At the DFT (LDA) level, a rutile-type TiO2–SnO2 superlattice with (101) interfaces (stacking: 3/1 cation planes, applied stress: none, space group: P21/c, reference axes: ideal rutile cell) (remark: not checked against measurements; the rutile cell can't hold a distortion that may lower it) shows a lattice parameter a of 4.591 angstrom, a b lattice parameter of 4.605 angstrom, a lattice parameter c of 2.999 angstrom and a unit-cell volume per formula unit (V/Z) of 31.71 Å^3.
According to DFT-PBEsol, indium-doped TiO2 anatase with interstitial hydrogen (1 In in place of Ti and 1 H_int in 16 formula units) (most favorable arrangement found, cell and ions relaxed, space group Pm, axes referred to ideal anatase, a ≤ b) (remark: not checked against measurements) has a lattice parameter a of 3.775 angstrom, a b lattice parameter of 3.810 angstrom, a lattice parameter c of 9.656 angstrom, a unit-cell volume per formula unit (V/Z) of 34.72 Å^3 and a maximum lattice angle deviation from 90° of 0.1 deg.
According to DFT-PBEsol, planar-constrained hexagonal h-Zn0.67Mg0.33O with 4.17% of the cations replaced by Be (σ = 0, single SQS configuration, Zn30Mg16Be2O48) (remark: not checked against measurements) has a lattice parameter a of 3.410 angstrom and a lattice constant c of 4.387 angstrom.
At the r²SCAN+rVV10 level, GaN:Ca,Sn (12.5 and 12.5 cat%, respectively), layered hexagonal structure with the layers fixed flat (σ = 0, single SQS configuration, Ga36Ca6Sn6N48) (remark: not checked against measurements) shows a lattice parameter a of 3.441 angstrom and a lattice constant c of 4.701 angstrom.
At the r²SCAN+rVV10 level, Sc-doped rocksalt ZnO with Sc on 12.5% of cation sites and charge-compensating cation vacancies on 6.25% (σ = 0, single SQS configuration, Zn39Sc6O48) shows a lattice parameter a of 4.278 angstrom.
According to DFT (LDA), AlN:Ga,Y (8.33 and 8.33 cat%, respectively), layered hexagonal structure with the layers fixed flat (σ = 0, single SQS configuration, Al40Ga4Y4N48) (remark: not checked against measurements) has a lattice parameter a of 3.341 angstrom and a lattice constant c of 4.225 angstrom.
At the r²SCAN+rVV10 level, wurtzite ZnO:Ga with 12.5% cation-site substitution and 6.25% of cation sites vacant for charge compensation (σ = 0, single SQS configuration, Zn39Ga6O48) shows a lattice parameter a of 3.228 angstrom and a lattice constant c of 5.157 angstrom.
According to r²SCAN+rVV10, a rutile TiO2 supercell (8 formula units) containing 2 interstitial Li plus 2 La substituting for Ti (minimum-energy configuration among those examined, no residual stress, sp. gr. P1, rutile parent-cell axes (a ≤ b)) (remark: not checked against measurements; the rutile cell is partly reconstructed; another form of the cell is lower in this method) has a lattice parameter a of 5.068 angstrom, a b lattice parameter of 5.093 angstrom, a lattice parameter c of 3.232 angstrom, a unit-cell volume per formula unit (V/Z) of 39.96 Å^3 and a maximum lattice angle deviation from 90° of 11.8 deg.
According to DFT (LDA), defective SrHfO3 in the perovskite structure with 1 O vacancy and 2 Hf-site In per 8 f.u. (lowest-energy ordering sampled, stress-free Pm structure, pseudocubic axes labeled so that a ≤ b ≤ c) (remark: not checked against measurements) has a lattice parameter a of 4.037 angstrom, a b lattice parameter of 4.043 angstrom, a lattice parameter c of 4.051 angstrom, a unit-cell volume per formula unit (V/Z) of 66.11 Å^3, a mean interoctahedral B–X–B bond angle of 154.6 deg and a maximum lattice angle deviation from 90° of 0.5 deg.
According to DFT-PBEsol, S-substituted polar orthorhombic HfO2 (Pca2_1) with S on 1.56% of the anion sites (no applied stress or strain, modeled with a Hf32O63S cell) (remark: not checked against measurements) has a lattice parameter a of 5.245 angstrom, a unit-cell parameter b of 5.036 angstrom and a lattice constant c of 5.048 angstrom.
According to r²SCAN+rVV10, 16-formula-unit rock-salt MgO supercell with 2 Ti_Mg and 4 Li_Mg (most favorable arrangement found, cell and ions relaxed, space group C2/m, referred to pseudo-cubic axes a ≤ b ≤ c) (remark: not checked against measurements) has a lattice parameter a of 4.162 angstrom, a b lattice parameter of 4.162 angstrom, a lattice parameter c of 4.176 angstrom, a unit-cell volume per formula unit (V/Z) of 18.08 Å^3 and a maximum lattice angle deviation from 90° of 0.1 deg.
According to DFT-r2SCAN, zinc blende BeO with Mg on 25% of the cation sites (stress-free, one quasi-random Be36Mg12O48 cell) (remark: not checked against measurements) has a lattice parameter a of 3.992 angstrom.
According to DFT-PBEsol, polar orthorhombic (Pca21) ZrO2 with Y on 6.25% of the cation sites and W on 3.12% of the cation sites (σ = 0, single SQS configuration, Zr29Y2WO64) (remark: not checked against measurements) has a lattice parameter a of 5.266 angstrom, a unit-cell parameter b of 5.063 angstrom and a lattice constant c of 5.084 angstrom.
According to DFT-r2SCAN, polar orthorhombic Hf0.75Zr0.25O2 (space group 29) with a cation-site Ti fraction of 3.12% (σ = 0, single SQS configuration, Hf23Zr8TiO64) (remark: not checked against measurements) has a lattice parameter a of 5.254 angstrom, a unit-cell parameter b of 5.031 angstrom and a lattice constant c of 5.062 angstrom.
At the r²SCAN+rVV10 level, an anatase cell of 16 TiO2 units with 1 Be and 1 W occupying Ti positions (lowest-energy config. found, stress σ = 0, s.g. P1, ideal anatase axes a ≤ b) (remark: not checked against measurements) shows a lattice parameter a of 3.772 angstrom, a b lattice parameter of 3.801 angstrom, a lattice parameter c of 9.466 angstrom, a unit-cell volume per formula unit (V/Z) of 33.92 Å^3 and a maximum lattice angle deviation from 90° of 0.7 deg.
At the DFT (LDA) level, perovskite BaZrO3 with 1 Sc for Zr and 1 F for O in 8 formula units (lowest arrangement found, stress-free, space group Pm, pseudocubic axes a ≤ b ≤ c) (remark: not checked against measurements) shows a lattice parameter a of 4.127 angstrom, a b lattice parameter of 4.142 angstrom, a lattice parameter c of 4.154 angstrom, a unit-cell volume per formula unit (V/Z) of 71.01 Å^3 and a mean interoctahedral B–X–B bond angle of 170.7 deg.